First-principles data

With DD-PBE0 on r2SCAN geometries, we obtain for an extra Ni atom in amorphous SiOCN with 11% H (charge 0, mean over cells) (remark: not checked against measurements; the glass is a bond-switching model; an electronic state is unsure; a lower path may be missing) a migration barrier over 10 Å from the lowest-energy site of 2.60 eV.

With r2SCAN+rVV10 on r2SCAN geometries, we obtain for an extra La atom in amorphous Zn2SiO4 (charge +3, mean over cells) (remark: not checked against measurements; a learned potential made the glass; a lower path may be missing) a migration barrier over 10 Å from the lowest-energy site of 3.57 eV.